compound  space group  functional  theoretical band gap [eV]
Cs2InSb  Amm2  DFT-HSE06  0.59
C6H11N7O4  P-1  DFT-HSE06  3.71
C26H24N6O8  P-1  DFT-HSE06  3.31
NaY2US6  R3  DFT-HSE06  2.83
AgAlSnS4  Imma  GW (G0W0 from r²SCAN)  1.50
OsCl2F2  Cmmm  r²SCAN+rVV10  1.43
Cu2MoO4(SeO3)  P21/c  r²SCAN+U+rVV10  2.00
Sr6PuO8  Fm-3m  DFT-HSE06  3.63
HfTiSe4  P2/m  DFT-HSE06  0.47
CoNi5Pt6  Cmmm  DFT-r2SCAN  0.00
NpBr4Cl2  P-1  DFT-HSE06  1.76
Ba3Sn13  Amm2  DFT-r2SCAN  0.00